DFT results

- indium gallium zinc oxide [No. 10], nitrogen-nitrogen pair (N_O–N_O), row-type Ga/Zn arrangement, net charge: -1, defect symmetry: C1: r2SCAN average distance to 2 neighbouring Ga atoms from the defect N whose closest Ga is nearer 1.872 angstrom, mean bond length d_N–Ga over 2 bonds of the defect N whose shortest bond to Ga is the longer of the two 1.922 angstrom, total spin moment m_spin 1 μ_B